Computed values

Q: What does PBEsol (partly with r2SCAN force constants) + T-matrix and Boltzmann transport give for F<sub>C</sub> in carbon (C) (Fd-3m) ([defect] = 1×10²⁰ cm⁻³, q = +1, ignoring scattering from mobile carriers) (remark: the same calculation in r2SCAN missed its lab check on dopants that give free carriers; from a small supercell, whose images affect the defect strongly)?
A: The κ<sub>L</sub> reduction at 300 K is 71 % and the defect contribution to the thermal resistivity at 300 K is 1.0 m K/kW.

Q: What does PBEsol (partly with r2SCAN force constants) + T-matrix and Boltzmann transport give for Au<sub>Al</sub> in aluminum nitride (AlN) (q = -2, defect density 1×10²⁰ cm⁻³, without phonon-carrier scattering, orientational average) (remark: the same calculation in r2SCAN missed its lab check on dopants that give free carriers; the defect's scattering is probably a little low; may not be converged in the phonon mesh; from a small supercell, whose images affect the defect strongly; rough, as an atom is too loosely held to be harmonic)?
A: The κ<sub>L</sub> reduction at 300 K is 65 % and the defect contribution to the thermal resistivity at 300 K is 5.9 m K/kW.

Task: estimate the HSE06 (partly with r2SCAN force constants) + T-matrix and Boltzmann transport result for F<sub>C</sub> in 4H-silicon carbide (4H, hexagonal carbon site, +3 charge state, defect density 1e20 cm⁻³, electron-phonon scattering neglected, isotropic average) (remark: the same calculation in r2SCAN missed its lab check on dopants that give free carriers; the defect's scattering is probably a little low; rough, as a distortion around the defect is nearly unstable).
Answer: κ<sub>L</sub> reduction at 300 K 59 % and defect contribution to the thermal resistivity at 300 K 3.1 m K/kW

Task: estimate the HSE06 (partly with r2SCAN force constants) + T-matrix and Boltzmann transport result for Al<sub>Si</sub> in silicon (Si) ([defect] = 1×10²⁰ cm⁻³, q = -1, ignoring scattering from mobile carriers) (remark: the same calculation in r2SCAN missed its lab check on dopants that give free carriers).
Answer: κ<sub>L</sub> reduction at 300 K 18 % and defect contribution to the thermal resistivity at 300 K 1.3 m K/kW

Q: What does r2SCAN + T-matrix and Boltzmann transport give for Li<sub>i</sub> in magnesia (MgO) ([defect] = 1×10²⁰ cm⁻³, q = +1, ignoring scattering from mobile carriers) (remark: this method missed its lab check on dopants that give free carriers; the defect's scattering is probably a little low)?
A: The κ<sub>L</sub> reduction at 300 K is 20 % and the defect contribution to the thermal resistivity at 300 K is 4.8 m K/kW.

Q: What does PBEsol (partly with r2SCAN force constants) + T-matrix and Boltzmann transport give for the O vacancy in indium gallium zinc oxide (ZnInGaO<sub>4</sub>) (R3m) (orientationally averaged, ordered configuration, Ga1Zn3-coordinated O site, defect charge +2, 1×10²⁰ defects per cm³, scattering by free carriers not included) (remark: the same calculation in r2SCAN missed its lab check on dopants that give free carriers; the defect's scattering is probably a little low; the real, disordered material conducts heat much less well; probably a little high, from the phonon mesh; a lower structure may have been missed; this charge state may not be the stable one)?
A: The κ<sub>L</sub> reduction at 300 K is 26 % and the defect contribution to the thermal resistivity at 300 K is 15 m K/kW.

Task: estimate the PBEsol (partly with r2SCAN force constants) + T-matrix and Boltzmann transport result for Na<sub>Ga</sub> in gallium(III) nitride (GaN) (q = -2, defect density 1×10²⁰ cm⁻³, without phonon-carrier scattering, orientational average) (remark: the same calculation in r2SCAN missed its lab check on dopants that give free carriers; the defect's scattering is probably a little low).
Answer: κ<sub>L</sub> reduction at 300 K 43 % and defect contribution to the thermal resistivity at 300 K 3.4 m K/kW

Q: What does r2SCAN + T-matrix and Boltzmann transport give for Zr<sub>In</sub> in indium(III) phosphide (InP) ([defect] = 1×10²⁰ cm⁻³, q = +1, ignoring scattering from mobile carriers) (remark: this method missed its lab check on dopants that give free carriers; the defect's scattering is probably a little low)?
A: The κ<sub>L</sub> reduction at 300 K is 52 % and the defect contribution to the thermal resistivity at 300 K is 17 m K/kW.